Computed values

## rhombohedral CaPdF6(01-12) on top of rhombohedral CaPtF6(01-12)
r2SCAN+rVV10 results
work of separation: 0.944 J/m²
shortest distance across: 2.26 Å
interface dipole: -0.122 eV

## cubic KBr(100) on top of cubic CsPbF3(100)
r2SCAN+rVV10 results
work of separation: 0.407 J/m²
shortest distance across: 2.69 Å
interface dipole: 1.15 eV